Calculations on Na4RaP2 (R-3m) (ε_[1-100] = -2%, uniaxial) with N12-SX yield a calculated energy band gap of 1.4 eV.